## step TiBr₄* + Al* → TiBr₃* + AlBr* on Al₃Ti(110) with Al termination
rev-vdW-DF2 results
Ti-Br distance in the transition state (breaking bond): 4.51 Å
Br-Al distance in the transition state (forming bond): 3.06 Å
magnitude of the transition state's imaginary frequency (rigid slab): 34 cm-1
net Bader charge on the adsorbate in the transition state: -1.47 e
zero-point correction to the forward barrier: -0.02 eV